Simulation summary

formula	space group	functional	net magnetic moment μ [μ_B/atom]
AgBiCu₂F₈ (silver bismuth copper fluoride)	I422	r2SCAN	0.00
CsCuAmSe3	Cmcm	r2SCAN+rVV10	0.00
Fe₂CoRuP₂ (iron cobalt ruthenium phosphide)	Pmc2₁	r2SCAN	0.71
GdCoAl5	P4/mmm	r2SCAN	0.00
Ba₄ZnN (barium zinc nitride)	I4₁/a	r2SCAN	0.17
CaEuZn₂Ge₂ (calcium europium zinc germanide)	P-3m1	r2SCAN	1.17
TlCoGaF₆ (thallium cobalt gallium fluoride)	C2	r2SCAN+U	0.33
La₇OsBr₁₂ (lanthanum osmium bromide)	R-3	r2SCAN+rVV10	0.05